Computed values

(10-11)-oriented VN surface (space group P-62m, no. 189) by r2SCAN -> work function Φ 4.24 eV [observed: VN (Fm-3m): work function 3.56 eV]
(001)-oriented MnCo surface (space group P4/nmm, no. 129) by r2SCAN -> work function Φ 3.53 eV
(231)-oriented V8WGe surface (space group I41/a, no. 88) by r2SCAN -> work function Φ 3.96 eV
(001)-oriented LuReN3 surface (space group Pnma, no. 62) by r2SCAN -> work function Φ 3.79 eV
(0001)-oriented Os2TaAl surface (space group P-3m1, no. 164) by r2SCAN -> work function Φ 4.55 eV
(20-1)-oriented V6SiC3 surface (space group P21/m, no. 11) by r2SCAN -> work function Φ 4.30 eV
(114)-oriented MnCoGe4 surface (space group I4/m, no. 87) by r2SCAN -> work function Φ 4.43 eV
Sc3CoAs2 (space group Pnma), (201) surface, no spin by r2SCAN -> work function Φ 3.57 eV
(104)-oriented Ni3Pd4Ag surface (space group P4/mmm, no. 123) by r2SCAN -> work function Φ 4.69 eV
(112)-oriented W2Al4Si surface (space group P2/m, no. 10) by r2SCAN -> work function Φ 4.48 eV
(10-12)-oriented Sc2BiTe surface (space group P63/mmc, no. 194) by r2SCAN -> work function Φ 3.03 eV
(201)-oriented Th2Co2In surface (space group P4/mbm, no. 127), without spin polarization by r2SCAN -> work function Φ 3.17 eV
(110)-oriented orthorhombic CoTe2 surface (space group Pnnm, no. 58) by r2SCAN -> work function Φ 5.09 eV
(421)-oriented LiV7As8 surface (space group C2/m, no. 12) by r2SCAN -> work function Φ 4.60 eV
Fe7Al (space group C2/m), (20-3) surface by r2SCAN -> work function Φ 3.76 eV
(111)-oriented Fe6AlSi surface (space group P4/mmm, no. 123) by r2SCAN -> work function Φ 4.34 eV
FeSi (space group C2/m), (201) surface by r2SCAN -> work function Φ 4.24 eV
PtHg (space group P6/mmm), (10-13) surface by r2SCAN -> work function Φ 4.95 eV
(112)-oriented Zr4RuSi4 surface (space group C2/m, no. 12) by r2SCAN -> work function Φ 4.25 eV
LiCo2MoN4 (space group I-42m), (101) surface by r2SCAN -> work function Φ 4.14 eV
Ta2MnB4 (space group Immm), (112) surface by r2SCAN -> work function Φ 4.43 eV
(11-20)-oriented MgGaBi surface (space group P3m1, no. 156) by r2SCAN+rVV10 -> work function Φ 4.25 eV
(101)-oriented Ta4CrSi3 surface (space group I4/mcm, no. 140) by r2SCAN -> work function Φ 4.27 eV
(111)-oriented Nb6VGe surface (space group Pm-3, no. 200) by r2SCAN -> work function Φ 3.56 eV